First-principles data

formula & space group & case & theory & remark & result \\
\hline
Sc₂Si₃ & Cmcm, #63 & (131) facet & r²SCAN & - & work function 4.21 eV \\
Li2Ba2Sr2Sc2HfO8Te2 & I4/mmm & - & r²SCAN & - & shear modulus 59 GPa; Young's modulus 144 GPa \\
InAs3O9 & P63/m & - & r²SCAN & - & density 3.57 g/cm³; cohesive energy 4.16 eV/atom \\
Mg₁₅Cs₂H₃₂ & C2/m, #12 & - & r²SCAN+rVV10 & - & density 1.94 g/cm³; energy above competing phases 27 meV/atom; cohesive energy 2.38 eV/atom \\
Ga₄Au₃Ca & P4/mmm, #123 & (201) facet & r²SCAN+rVV10 & - & surface energy 1.09 J/m² \\
Ru₄WSc₂Lu & I4/mmm, #139 & (112) facet & r²SCAN & - & surface energy 2.28 J/m² \\
Mg2Ni3Pt & P63/mmc & (21-30) surface & r²SCAN & - & work function 3.99 eV \\
Lu3Au3Sb4 & I-43d & interstitial H & GGA-PBEsol & - & binding energy of one added H atom -1.15 eV; volume that one added H atom takes up 6.1 Å³; change of the cell's net moment with one H atom added 0.00 μB \\
Sc₄C₂SbHF & P6₃mc, #186 & - & r²SCAN & - & density 4.44 g/cm³; energy above competing phases 24 meV/atom; cohesive energy 5.45 eV/atom; states at Fermi level 0.21 per eV per atom \\
BaLaMgSbO6 & Pc & - & HSE & - & calculated least direct gap 5.21 eV; calculated band gap with spin-orbit coupling 5.13 eV \\
IrP₃O₉ & P6̄c2, #188 & - & HSE & - & calculated band gap 4.21 eV \\
NbMo3Co4Si4 & P1 & - & r²SCAN & - & bulk modulus 267 GPa \\
In₂₆MoP₂₇ & F4̄3m, #216 & (110) facet & r²SCAN+rVV10 & - & surface energy 0.83 J/m² \\
InAu₈Pd₃ & P3m1, #156 & - & r²SCAN & - & density 16.29 g/cm³; energy above competing phases 51 meV/atom; cohesive energy 3.62 eV/atom; states at Fermi level 0.27 per eV per atom \\
TiInTl₃GeO₁₀ & Pm, #6 & - & HSE & - & formation energy -1.44 eV per atom \\
Ba24HgHf5O36 & P-3 & - & r²SCAN0 & the magnetic order is undecided & net magnetic moment 0.03 μB per atom \\
V₂CuO₆ & Cmmm, #65 & - & HSE & - & volume 15.2 Å³ per atom \\
Ba2WO2N2 & C2/m & - & r²SCAN & - & density 6.54 g/cm³; energy above competing phases 23 meV/atom; cohesive energy 5.88 eV/atom \\
Nb₁₈BiSb₁₀HTe₃₁ & Cm, #8 & spin-restricted & r²SCAN+rVV10 & - & volume 23.7 Å³ per atom \\
Ga₃₂As₈P₂₃N & I4̄2m, #121 & (110) facet & r²SCAN & - & surface energy 0.83 J/m² \\
Ca4Ga6O12(O2) & R3m & - & HSE & - & calculated least direct gap 4.48 eV; calculated band gap with spin-orbit coupling 4.45 eV; density 3.55 g/cm³; energy above competing phases 26 meV/atom \\
GaCo₄Ti₃ & R3̄m, #166 & (101̄0) facet & r²SCAN & - & surface energy 2.71 J/m² \\
Nb₅Cr₃Se₂₀ & Pm, #6 & - & r²SCAN+rVV10 & the magnetic order is undecided & net magnetic moment 0.32 μB per atom \\
PbCuSm & P6₃mc, #186 & (202̄3) facet & r²SCAN & - & surface energy 1.19 J/m² \\